First-principles data

Boltzmann equation in the hybrid HSE06, with Al's mass set to 10.8 run on AlTaO4 (space group I41md), temperature: 300, grain: 20, mass of: Al, mass: 10.8 finished: mean lattice thermal conductivity in grains of 20 nm at 300 K by the Boltzmann equation in HSE06, with one element's mass changed = 4.82 W/(m K)
Boltzmann equation in the hybrid HSE06, with Al's mass set to 89 run on Al2 Mg1 P4 Si1 (space group No. 31), temperature: 300, grain: 20, mass of: Al, mass: 89.0 finished: mean lattice thermal conductivity in grains of 20 nm at 300 K by the Boltzmann equation in HSE06, with one element's mass changed = 3.46 W/(m K)
Boltzmann equation in the hybrid HSE06, with O's mass set to 4 run on cubic BaSnO3, temperature: 300, grain: 20, mass of: O, mass: 4.0 finished: mean lattice thermal conductivity in grains of 20 nm at 300 K by the Boltzmann equation in HSE06, with one element's mass changed = 6.71 W/(m K)